First-principles data

r²SCAN run on Si dangling bond (backed by three O) with added O near the interface of SiO2 on the polar faces of 4H-SiC, 4.6 Å into the amorphous SiO2 from interface 1, the Si face, (0001), of 4H-SiC against SiO2 (remark: one site in one model; the site was built around H, so may be tight; a lower structure may be missing; not checked against measurements) finished: binding energy Eb referenced to an isolated O atom, positive for a bound state, with the defect charge unchanged at 0 = 5.20 eV, energy released on capture of an isolated oxygen atom from vacuum (EF − EV = 0 in 4H-SiC) = 3.70 eV
HSE run on Si dangling bond (backed by two O and one Si) with added O near the interface of SiO2 on Si(110), 1.4 Å into the amorphous SiO2 from interface 1 (remark: one site in one model; the site was built around H, so may be tight; a lower structure may be missing; the passivant also bonds to other atoms; not checked against measurements) finished: binding energy Eb referenced to an isolated O atom, positive for a bound state, with the defect charge unchanged at -1 = 8.40 eV, binding energy Eb with respect to a free O atom (EF at the Si VBM, Eb > 0 if bound) = 6.25 eV, binding energy relative to an isolated O atom with the Fermi level at Si midgap (positive = bound) = 7.38 eV, energy gained on binding a free oxygen atom when the Fermi level lies at the conduction band minimum of silicon = 7.99 eV